Calculated properties

RuLuNaH6 in F-43m, point defect Va_Lu^{0}, 36-atom cell
functional: DFT-PBEsol
total spin moment per cell: 3 Bohr magnetons
maximum site-projected spin moment: 0.539 Bohr magnetons

zinc(II) selenide (ZnSe), point defect Rh_Zn, 1 in 16
functional: r2SCAN+D3(BJ)
total spin moment per cell: 3 Bohr magnetons
maximum site-projected spin moment: 1.720 Bohr magnetons